Within r2SCAN+U, SrLaCuSbO6 [Pc] is found to have an atomic volume of 12.9 Å³ per atom. Within r2SCAN+rVV10, BaHI₂ [C2/m, No. 12] is found to have an average Bader volume of Ba of 29.3 Å^3, an average Bader volume of H of 8.1 Å^3 and an average Bader volume of I of 57.4 Å^3. Sn₄PdIr [P4/mmm, No. 123] was studied in r²SCAN, where its ΔEf equals -0.32 eV/atom. Within r²SCAN, Ga₂Pt₃Ge [P2₁/m, No. 11] is found to have an absorption cross section per unit volume of a small sphere in water from 400 to 700 nm of 14 μm²/μm³ and an absorption cross section per unit volume of a small sphere in water from 700 to 1350 nm of 4.7 μm²/μm³. Within r²SCAN, Ba3Pd4Au4 [I-43m] is found to have a ΔEf of -0.61 eV/atom. Within r²SCAN, Ca₆Sr₂Ba [P4₂/mnm, No. 136] is found to have an electron occupation of the 5p subshell per barium atom of 6.0 and a barium 5p band centre (filled states only, Fermi level at zero) of -14.46 eV. Within r²SCAN, ordered Ge₀.₂₅Si₀.₇₅O₂ [P3₂21, No. 154] is found to have an electron DOS mass mde of 0.55 m_e, an effective density of states in the conduction band at room temperature of 1e+19 per cm³, an energy separation to the next conduction band of 1.33 eV, a hole effective mass of 12 m_e, a hole DOS mass mdh of 12 m_e and a NV (300 K) of 9.8e+20 per cm³. Within r2SCAN+rVV10, Sc₅YSb₆ [C2/m, No. 12] is found to have an intensity reflection coefficient at 450 nm of 43 %, an intensity reflection coefficient at 550 nm of 43 %, an intensity reflection coefficient at 633 nm of 44 % and an intensity reflection coefficient at 650 nm of 44 %.